Calculated properties

When PtAuSe<sub>3</sub> in P2/m, No. 10 is calculated with r2SCAN+rVV10, the formation energy from the elements is -0.3 eV atom⁻¹.